compound & symmetry & case & method & remark & result \\
\hline
SiCl$_{2}$I(ads) on TaSi$_{2}$(10-12) with Si termination & - & - & rev-vdW-DF2 & - & adsorbate net charge from Bader charge analysis -0.47 e; ΔΦ upon adsorption (1 adsorbate per 1.53 nm²) 0.18 eV; highest-frequency harmonic mode of the adsorbate 481 cm-1 \\
gas-phase dissociative ionization e⁻ + InMe2(iBu) → InMe2⁺ + iBu + 2 e⁻ & - & - & PBE0-D3(BJ)//ωB97X-D3(BJ) & not checked against measurements & thermodynamic threshold (T = 0 K) 8.26 eV \\
the gas-phase dissociative electron attachment e⁻ + SiHMe(OEt)2 → SiHMe(OEt) + OEt⁻ & - & - & PBE0-D3(BJ)//ωB97X-D3(BJ) & not checked against measurements & thermodynamic threshold (T = 0 K) 3.31 eV \\
substitutional Si at a site 2.5 Å below the Mo(111) surface & - & - & rev-vdW-DF2 & this method missed its lab check on pure metals; run without spin, though it may be magnetic & substitution energy of Si for Mo relative to bulk Si and bulk Mo -0.05 eV; segregation energy relative to the equivalent site 5.2 Å below the surface (negative if this site is favored) 0.04 eV \\
short-circuited NbN(111)/ZnO(0001)/NbN(111) capacitor with a wurtzite film and Nb-terminated electrodes & - & 8 cation planes thick, rock-salt NbN strained to fit the film, single domain, planes counted from the interface that the polarization points away from & r2SCAN+rVV10 & not checked against measurements; an interface reacted & DOS(E$_{F}$) of cation plane 7 0.051 per eV per cation; DOS(E$_{F}$) of cation plane 8 0.17 per eV per cation \\
reaction AlH(CH3)2* → Al(CH3)2* + H* on Al-terminated θ-CuAl2(001) precovered with 6.8 CH3 per nm² & - & in-plane cell area 1.46 nm² & harmonic transition-state theory on rev-vdW-DF2 & this method missed its lab check on clean surfaces' barriers; the barrier may be too high, as the path starts above the reactants' lowest state; the surface itself rearranges; the layer rearranges into a higher form than its reference, and a lower one may exist & log10 γ (reaction probability per gas-phase collision with the surface, no blocking by the layer, 300 °C) -4.1 \\
Si-terminated bare CoSi$_{2}$(111) surface (outermost trilayer Si-Co-Si) & - & surface Co atom (bonded to 7 Si, and to C of the adsorbate; 0.7 Å below the adsorbate-free surface's top heavy atom) beside intact adsorbed CO2, surface concentration Γ = 0.91 nm⁻² & r2SCAN+rVV10 & - & length of the shortest cobalt–silicon bond 2.28 angstrom; longest Co–Si bond length 2.34 angstrom; Co–C bond length to the adsorbate 1.85 angstrom \\
Pbcn HfO$_{2}$ (100) slab in vacuum (6 cation layers) & - & indices based on a 4.9 × 5.7 × 5.2 Å unit cell, F substituted for 1 O per 30 Å² on each face, 2 F per O removed & HSE06 on r2SCAN+rVV10 geometries & not checked against measurements & surface formation energy (mean of both faces, relative to the crystal and free HF and H2O at 0 K) 0.5 J/m2; relative energy (references: monoclinic P21/c bulk, free HF and free H$_{2}$O, 0 K) 209.2 meV per cation; E(parent bulk) − E(monoclinic P21/c bulk) 65.5 meV per cation; E(products) − E(reactants) per O replaced by 2 F when the clean slab reacts with HF and liberates H$_{2}$O -2.736 eV; abs(E$_{vac}$(top face) − E$_{vac}$(bottom face)) 0.00 eV; IP − IP_bare (each from the bulk valence band edge and averaged over both faces) 0.78 eV \\
Ir substituted at the W position in non-crystalline W$_{4}$N & - & site average & RPBE on r2SCAN geometries & not checked against measurements; a learned potential made the glass; sites were chosen for an easy hop of the host's atom & binding energy to a neighboring W vacancy (positive = attractive) 0.10 eV; excess activation energy of vacancy-mediated hopping over W's own (hop barrier difference less vacancy binding) 0.00 eV \\
A-La$_{2}$O$_{3}$ & - & O$_{i}$-Al$_{La}$ complex, ground-state structure at each charge state q & r²SCAN & not checked against measurements & lowest principal value of the elastic dipole tensor for q = -2, E$_{F}$ = E$_{VBM}$ (positive = expansive) -1.3 eV; intermediate principal component of the defect elastic dipole in charge state -2, Fermi energy at the valence-band maximum, positive for a defect that expands the host 2.1 eV; highest elastic dipole principal value for the defect with charge -2, Fermi level at the top of the valence band (expansion positive) 3.8 eV \\
atomic F adsorbed on Ru(0001), with a quarter layer of O in hcp hollows (2×2) & - & at an adsorbate coverage of 0.99 per square nanometre & RPBE & - & shortest adsorbate–surface F–Ru distance 1.95 angstrom \\
aqueous conversion of [Mn(HO2)(H2O)5]⁺ (octahedral, sextet, ligand bound by 1 O, protonated at O) to [Mn(H2O2)(OH)(H2O)3]⁺ (trigonal bipyramidal, sextet, ligand bound by 1 OH, protonated at O and coordinated O) & - & balanced by liquid water; ligand, in any protonation state: peroxide & PBE0-D3(BJ)/SMD//B3LYP-D4 with no outer waters & not checked against measurements & change in standard Gibbs free energy at 25 °C 10.5 kJ mol⁻¹ \\
aqueous cleavage of the B-N bond of B(OH)2-NHB(NH2)2 (a cluster model of boron nitride) by H3PO4 & - & with 3 extra explicit water molecules and 1 M etchant, via an associative route & r2SCAN-D4/SMD//B3LYP-D4 & this method missed its lab check; the change with temperature is unreliable & log₁₀(k$_{TST}$/s⁻¹) per bond (80 °C, [etchant] = 1 M) 6.3; log₁₀(k$_{TST}$/s⁻¹) per bond (160 °C, [etchant] = 1 M) 5.4 \\
loss of one F atom from adsorbed SiH$_{3}$F to the Ir(211) surface, leaving SiH$_{3}$* and F* & - & - & harmonic transition-state theory on optB88-vdW//rev-vdW-DF2 & the same calculation in rev-vdW-DF2 missed its lab check on barriers; the path may rise further; it probably has a faster way to split; only an estimate, as no saddle converged; a reactant or product has no intact minimum; further bonds break past the saddle & log10 k$_{fwd}$ (s⁻¹) at 200 °C 9.4; log10 k$_{fwd}$ (s⁻¹) at 300 °C 9.7; log10 k$_{fwd}$ (s⁻¹) at 400 °C 9.9; log10 of the reactive sticking coefficient at 300 °C -1.9 \\
Si-O bond breaking by H2O, with assistance from HF, in the water-solvated Si(OH)F$_{2}$-OSiH$_{3}$ cluster model of SiO$_{2}$ & - & 3 additional explicit water molecules, 1 M etchant, associative pathway, not the lowest path found & LC-ωPBE-D3(BJ)/SMD//B3LYP-D4 & this method missed its lab check & maximum Gibbs energy rise from the reactants or any minimum to a later transition state at 25 °C 57.8 kJ mol⁻¹ \\
second intermediate in the aqueous cleavage of the Ge-Cl bond of Ge(OH)3-Cl by HF & - & 3 further explicit waters, etchant at 1 mol/L, associative path; at this point: adduct & ωB97M-V/SMD//B3LYP-D4 & - & Wiberg index of the scissile Ge–Cl bond to the leaving group 0.81; intrinsic atomic orbital partial charge on the central germanium atom 1.63 e; leaving-chlorine IAO charge -0.37 e; Wiberg bond order of the new Ge–F bond 0.51 \\
indium gallium zinc oxide InGaZnO$_{4}$ & P2/m & V$_{O}$-Si$_{Ga}$ complex, ordered-cation cell, O site, neighbours 1 Ga + 3 In, d$_{avg}$ = 2.15 Å, M = 1 μB (q = +2), M = 0 μB (q = +1), metastable at q = +1 & r²SCAN & one charge is never the lowest (negative U); the pair isn't bound at some charges; this method missed its lab check & (2+/+) double donor level above the valence band 1.69 eV; (2+/+) double donor level below the conduction band 0.10 eV \\
tetragonal P42/nmc ZrO$_{2}$ & - & ε$_{xx}$ = ε$_{yy}$ = +1% referred to the polar phase's (111) plane, this phase's own lowest-energy orientation & r²SCAN & the same calculation in r2SCAN+rVV10 missed its lab check & energy above the polar Pca2_1 film 28.8 meV per formula unit \\
gaseous In(OMe) & - & name: methoxoindium & ωB97M-V//ωB97X-D3(BJ) & not checked against measurements & IE_v 8.78 eV; IE_ad 8.25 eV \\
the gas-phase dissociation MoMe(CO)⁻ → MoMe⁻ + CO & - & - & ωB97M-V//ωB97X-D3(BJ) & not checked against measurements; a ground state's spin is unsure & reaction energy for dissociation at 0 K 1.14 eV \\
amorphous Si$_{2}$N$_{2}$O (1.7 NH$_{2}$/nm², 3.4 OH/nm², 3.4 NH/nm²) & - & tricarbonyl(trimethylenemethane)ruthenium adsorbed on a full inhibitor layer of (dimethylamino)trimethylsilane (bound by SiMe3(NMe2) + H* → SiC3H9* + C2H7N; 2.5 per nm²), A = 1.18 nm² per cell & ωB97M-V//r2SCAN+rVV10 & not checked against measurements; one patch of a glass that a learned potential made; the slab has a lower form & molecular adsorption energy, E(surface + molecule) − E(surface) − E(molecule) -0.56 eV \\
reversible dissociation of C$_{6}$H$_{15}$NO$_{3}$(aq) to C$_{6}$H$_{14}$NO$_{3}$⁻(aq) and H⁺(aq) & - & ligand, in any protonation state: triethanolamine & DLPNO-CCSD(T)/CBS//B3LYP-D4 plus ωB97M-V/SMD solvation with no outer waters and a literature proton hydration energy & the same calculation in ωB97M-V/SMD missed its lab check; the method's mean absolute error on like measurements is 3.2 log units & pKa value at 25 °C 22.0 \\
the gas-phase dissociation MoCl3(NEt2) → MoCl2(NEt2) + Cl & - & - & B2GP-PLYP-D3(BJ)//ωB97X-D3(BJ) & not checked against measurements & dissociation energy at 0 K 3.53 eV \\
α-cristobalite SiO2(101) with 4.9 single silanols per nm² & - & reaction O-H* + Ru(EtCp)2 → O-Ru(EtCp)* + EtCpH (Ru(EtCp)2 = bis(ethylcyclopentadienyl)ruthenium) at a full inhibitor layer of (dimethylamino)trimethylsilane (bound by SiMe3(NMe2) + H* → SiC3H9* + C2H7N; 2.5 per nm²), less one molecule per cell,, 1.63 nm² cell, gas at 10 Pa & transition-state theory on r2SCAN+rVV10 & not checked against measurements; from a constrained structure, not a true saddle; with estimated vibrations & Arrhenius activation energy for reaction from the adsorbed state (250 °C) 2.42 eV; log₁₀ of the Arrhenius prefactor for the surface reaction starting from the adsorbed state, in s⁻¹, at 250 °C 11.1; lg(k/s⁻¹) for the reaction starting from the adsorbed state, 250 °C -12.2; log10 k$_{r}$ (reverse reaction, k$_{r}$ in s⁻¹) at 250 °C 4.4; log10 γ (γ = reaction probability per collision) at 250 °C -23.4 \\